Calculated properties

1. gaseous Nb(CF3)Cl4, name: tetrachloro(trifluoromethyl)niobium: ωB97M-V//ωB97X-D3(BJ) Nb 4d character of the added electron's orbital in the geometry-optimised anion 71 %, Cl 3p character of the added electron's orbital in the geometry-optimised anion 23 %, proportion of the added electron's orbital lying outside the occupied shells of the free atoms at the optimized anion geometry 6 %, RMS radius of the excess-electron orbital in the relaxed anion 1.6 Å